low-density amorphous InGaZnO4 (5.53 g/cm³), O atom (bonded to 1 In and 3 Zn; to 2 In and 3 Zn without the defect; 3.66 Å from the defect) at an O vacancy (charge +2; the missing O was bonded to 1 In, 1 Ga and 1 Zn; nearest metals Ga at 2.0 Å, Zn at 2.1 Å, In at 2.3 Å, Ga at 2.6 Å and Ga at 3.3 Å)
functional: HSE06 on r²SCAN geometries
remark: such values missed their lab check; a learned potential made the glass; includes a lasting rearrangement of the glass
¹⁷O QCC (C_Q): -4.05 MHz